With DFT-LDA, we obtain for the (110) surface of IrNi2Cu (space group Pmmm) (4.2 Å film) (remark: doubtful) a work function of 5.46 eV.